DFT results

| Crystal | Space group | System | Method | Result |
|---|---|---|---|---|
| Sr2NCl | R-3m | C substituting for N, under +1% of biaxial strain in the (0001) plane, 1 in 7 | SevenNet-0 (machine-learned potential) | substitution energy E_sub 3.05 eV |
| Ga3Al3NP5 | Cm | - | HSE06@PBE | calculated largest energy gap near the Fermi level 0.747 eV; calculated ε(lowest unoccupied) − ε(highest occupied) 0.747 eV |
| MgCdGe2As4 | I-4 | - | DFT-PBE | unit-cell parameter a 6.027 Å; c-axis length 11.38 Å |
| Ti3GeO8 | P2/m | neutral missing Ti atom (VTi) (site 1 of 2), 48 atoms/cell | DFT-PBE | avg. 1NN radial relaxation around the defect (+ outward, − inward) 0.148 Å; displacement d_max of the most displaced host atom 0.198 Å |